Simulation summary

Q: What does r2SCAN+rVV10, against HSE06's band edges give for sodium on the lead site (Na_{Pb}) in K2Pb3I8 (space group C2/m, no. 12)?
A: The acceptor level position above E_v is 0.84 eV and the energy separation between the deepest defect level and the nearest band edge is 0.84 eV.

Task: estimate the r2SCAN, against HSE06's band edges result for magnesium on the yttrium site (Mg_{Y}) in tetragonal YOF.
Answer: acceptor level position above E_v 1.43 eV, energy separation between the deepest defect level and the nearest band edge 1.43 eV, defect emission peak energy 3.52 eV and classical carrier capture barrier ΔE_b 1.83 eV

Q: What does r2SCAN, against HSE06's band edges give for Al on Si's site in Zn2SiO4 (space group Pbca)?
A: The acceptor level position above E_v is 1.71 eV and the energy separation between the deepest defect level and the nearest band edge is 1.71 eV.

Task: estimate the r2SCAN, against HSE06's band edges result for indium on the silicon site (In_{Si}) in 10H-SiC (space group P3m1, no. 156).
Answer: acceptor level position above E_v 0.72 eV and energy separation between the deepest defect level and the nearest band edge 0.72 eV

Q: What does r2SCAN+rVV10, against HSE06's band edges give for Bi on Te's site in Ge4TeSe3 (space group Pmn21)?
A: The acceptor level position above E_v is 0.04 eV and the energy separation between the deepest defect level and the nearest band edge is 0.04 eV.

Task: estimate the r2SCAN, against HSE06's band edges result for interstitial O in InAlP2 (space group P-4m2).
Answer: acceptor level position above E_v 1.68 eV and energy separation between the deepest defect level and the nearest band edge 0.59 eV

Task: estimate the r2SCAN+rVV10, against HSE06's band edges result for Tl on Ga's site in AgMg2GaTe4 (space group I-42m).
Answer: acceptor level position above E_v 1.95 eV and energy separation between the deepest defect level and the nearest band edge 0.23 eV

Task: estimate the r2SCAN, against HSE06's band edges result for nickel on the silicon site (Ni_{Si}) in Ag2CdSiTeS3 (space group Cm, no. 8).
Answer: acceptor level position above E_v 0.41 eV, energy separation between the deepest defect level and the nearest band edge 0.41 eV, defect emission peak energy 0.97 eV and classical carrier capture barrier ΔE_b 2.01 eV

Task: estimate the r2SCAN, against HSE06's band edges result for silver on the magnesium site (Ag_{Mg}) in Mg2Si2As3P (space group C2, no. 5).
Answer: acceptor level position above E_v 0.70 eV, energy separation between the deepest defect level and the nearest band edge 0.70 eV, defect emission peak energy 1.02 eV and classical carrier capture barrier ΔE_b 2.21 eV

Q: What does a hydrogen-like model (on r2SCAN's band mass) give for sodium on the magnesium site (Na_{Mg}) in Mg2ZnAs2 (space group P3m1, no. 156) (remark: a hydrogen-like estimate)?
A: The acceptor level position above E_v is 0.01 eV and the energy separation between the deepest defect level and the nearest band edge is 0.01 eV.

Q: What does r2SCAN, against HSE06's band edges give for gallium on the arsenic site (Ga_{As}) in Be2Ge2As3P (space group C2, no. 5)?
A: The acceptor level position above E_v is 0.77 eV and the energy separation between the deepest defect level and the nearest band edge is 0.56 eV.

Task: estimate the r2SCAN+rVV10, against HSE06's band edges result for Bi on Se's site in Cd4Te3Se (space group P-43m).
Answer: acceptor level position above E_v 0.75 eV and energy separation between the deepest defect level and the nearest band edge 0.69 eV